At the DFT-HSE06 level, a zirconium-on-gallium substitution neighboring a vacant oxygen site in beta-gallium(III) oxide (space group C2/m, No. 12) (CN(Ga site) = 6 O at 2.00 Å on average, CN(O site) = 3 Ga at 1.87 Å on average, total moment 1 μ_B in the +2 charge state and 0 μ_B in the +1 charge state, using the metastable structure of the +2 charge state) (remark: one charge is never the lowest (negative U); the pair isn't bound at some charges; the host also self-traps holes; such energies were too low in their lab check) shows a vertical emission energy if radiative (hole capture at charge +1) of 0.25 eV and a vertical photoionization energy (hole release from charge +2) of 2.99 eV.

According to DFT-r2SCAN, a rhodium-on-gallium substitution in GaP (gallium(III) phosphide) (total magnetic moment 2 μB for q = 0 and 3 μB for q = -1, metastable configuration at q = 0) (remark: such energies were too low in their lab check) has a vertical emission energy if radiative (electron capture at charge 0) of 0.92 eV, a vertical photoionization energy (electron release from charge -1) of 1.21 eV, a vertical emission energy if radiative (hole capture at charge -1) of 0.63 eV and a vertical photoionization energy (hole release from charge 0) of 0.93 eV.

According to DD-r²SCAN, substitutional aluminum neighboring substitutional sulfur in Si (silicon) (total spin moment of 0 μB in the +1 charge state and 1 μB in the 0 charge state) (remark: such values missed their lab check) has a vertical emission energy if radiative (electron capture at charge +1) of 0.25 eV, a vertical photoionization energy (electron release from charge 0) of 0.62 eV, a vertical emission energy if radiative (hole capture at charge 0) of 0.52 eV and a vertical photoionization energy (hole release from charge +1) of 0.89 eV.

At the DFT-r2SCAN level, a titanium-on-lanthanum substitution in hexagonal lanthana (total magnetic moment 1 μB for q = 0 and 0 μB for q = -1, metastable configuration at q = -1) (remark: the host also self-traps holes; such energies were too low in their lab check) shows a vertical emission energy if radiative (hole capture at charge -1) of 3.29 eV.

At the DFT-r2SCAN level, an aluminum-on-germanium substitution in hexagonal germania (total magnetic moment 2 μB for q = +1 and 1 μB for q = 0, metastable configuration at q = +1) (remark: one charge would lose its carrier to a band; such energies were too low in their lab check) shows a vertical emission energy if radiative (electron capture at charge +1) of 3.86 eV and a vertical photoionization energy (hole release from charge +1) of 0.36 eV.

According to DD-r²SCAN, an oxygen–zirconium divacancy in ordered Hf0.5Zr0.5O2 (space group Pc, No. 7) (O site, CN = 1 Hf + 2 Zr, ⟨d⟩ = 2.11 Å, M = 0 μB (q = -2) and 1 μB (q = -3)) (remark: the host also self-traps holes; such values missed their lab check) has a vertical emission energy if radiative (hole capture at charge -3) of 4.14 eV.

According to DD-r²SCAN, Sb on Si's site in Si2N2O (space group Cmc21) (net spin 1 μB at charge -2 and 0 μB at charge -3, in a metastable form at charge -2) (remark: one charge is never the lowest (negative U); the same atoms are lower as another defect; such values missed their lab check) has a vertical emission energy if radiative (electron capture at charge -2) of 0.45 eV, a vertical photoionization energy (electron release from charge -3) of 3.18 eV, a vertical emission energy if radiative (hole capture at charge -3) of 4.87 eV and a vertical photoionization energy (hole release from charge -2) of 7.59 eV.

At the HISS level, a lithium-on-aluminum substitution in AlN (aluminum nitride) (total spin moment of 2 μB in the 0 charge state and 1 μB in the -1 charge state) (remark: such values missed their lab check) shows a vertical emission energy if radiative (electron capture at charge 0) of 4.07 eV, a vertical photoionization energy (electron release from charge -1) of 5.99 eV, a vertical emission energy if radiative (hole capture at charge -1) of 0.63 eV and a vertical photoionization energy (hole release from charge 0) of 2.55 eV.

At the DFT-r2SCAN level, interstitial H in cubic Y2O3 (space group Ia-3) (net spin 1 μB at charge 0 and 0 μB at charge -1, in a metastable form at charge 0) (remark: one charge is never the lowest (negative U); such energies were too low in their lab check) shows a vertical emission energy if radiative (electron capture at charge 0) of 2.14 eV.

According to DD-r²SCAN, an aluminum-on-silicon substitution neighboring a carbon-on-silicon substitution in beta-silicon nitride (total spin moment of 2 μB in the +1 charge state and 1 μB in the 0 charge state) (remark: the same atoms are lower as another defect; such values missed their lab check) has a vertical emission energy if radiative (electron capture at charge +1) of 5.32 eV and a vertical photoionization energy (hole release from charge +1) of 1.63 eV.

According to DFT-HSE06, a niobium-on-hafnium substitution neighboring a silicon-on-hafnium substitution in monoclinic hafnia (total magnetic moment 1 μB for q = 0 and 2 μB for q = -1, metastable configuration at q = 0) (remark: such energies were too low in their lab check) has a vertical emission energy if radiative (electron capture at charge 0) of 0.50 eV and a vertical photoionization energy (electron release from charge -1) of 2.27 eV.

According to DD-r²SCAN, the carbon interstitial in monoclinic zirconium dioxide (space group P21/c, No. 14) (total spin moment of 1 μB in the +1 charge state and 0 μB in the 0 charge state) (remark: one charge is never the lowest (negative U); such values missed their lab check) has a vertical emission energy if radiative (electron capture at charge +1) of 0.52 eV and a vertical photoionization energy (electron release from charge 0) of 3.37 eV.

At the DFT-HSE06 level, a carbon-on-aluminum substitution in corundum (aluminum oxide) (total spin moment of 1 μB in the -2 charge state and 2 μB in the -3 charge state) (remark: one charge is never the lowest (negative U); the spin is unsure; such energies were too low in their lab check) shows a vertical emission energy if radiative (electron capture at charge -2) of 0.27 eV, a vertical photoionization energy (electron release from charge -3) of 3.69 eV, a vertical emission energy if radiative (hole capture at charge -3) of 4.42 eV and a vertical photoionization energy (hole release from charge -2) of 7.84 eV.

According to DFT-HSE06, a zirconium-on-silicon substitution neighboring a vacant silicon site in alpha-quartz silicon dioxide (space group P3221, No. 154) (total spin moment of 0 μB in the 0 charge state and 1 μB in the -1 charge state) (remark: a lower electronic state was found; such energies were too low in their lab check) has a vertical emission energy if radiative (electron capture at charge 0) of 0.29 eV, a vertical photoionization energy (electron release from charge -1) of 7.80 eV and a vertical photoionization energy (hole release from charge 0) of 7.53 eV.

According to DD-r²SCAN, a tellurium-on-oxygen substitution in ZnO (zinc(II) oxide) (total spin moment of 1 μB in the +1 charge state and 0 μB in the 0 charge state) (remark: such values missed their lab check) has a vertical emission energy if radiative (electron capture at charge +1) of 1.39 eV, a vertical photoionization energy (electron release from charge 0) of 2.69 eV, a vertical emission energy if radiative (hole capture at charge 0) of 0.66 eV and a vertical photoionization energy (hole release from charge +1) of 1.96 eV.

At the DD-r²SCAN level, a nitrogen-on-oxygen substitution in rhombohedral LAO (total spin moment of 2 μB in the +1 charge state and 1 μB in the 0 charge state) (remark: one charge is never the lowest (negative U); the spin is unsure; such values missed their lab check) shows a vertical emission energy if radiative (electron capture at charge +1) of 3.37 eV, a vertical photoionization energy (electron release from charge 0) of 5.54 eV, a vertical emission energy if radiative (hole capture at charge 0) of 0.70 eV and a vertical photoionization energy (hole release from charge +1) of 2.87 eV.